Calculations on an O atom (bonded to 2 Ga and 1 Zn; 3.19 Å from the defect) at interstitial H (charge +1; as a hydroxyl; nearest metals Ga at 2.4 Å, Ga at 2.5 Å, Ga at 2.6 Å, Zn at 2.9 Å and Zn at 3.1 Å) in amorphous Ga-Zn-O with Ga:Zn = 1:1 with LAK on r2SCAN geometries (remark: such values missed their lab check; a learned potential made the glass; includes a lasting rearrangement of the glass; the sign means little, as η is near 1) yield a C_Q(¹⁷O) of 4.01 MHz. Calculations on an O atom (of a hydroxyl; neighbours Ga at 1.89 Å (which has 4 O), In at 2.22 Å (6 O); H at 0.966 Å; 0.97 Å from the defect) at interstitial H (charge +1; as a hydroxyl; nearest metals Ga at 2.5 Å, In at 2.7 Å, In at 3.0 Å, In at 3.3 Å and Zn at 3.5 Å) in amorphous In-Ga-Zn-O (In:Ga:Zn = 2:1:1) with r2SCAN with a full core hole (remark: such values missed their lab check; a learned potential made the glass) yield a ΔE_onset (O K-edge XAS, relative to the same atom without the defect) of 2.08 eV and a shift in the center of gravity of the O K-edge absorption relative to the same atom without the defect of 1.07 eV.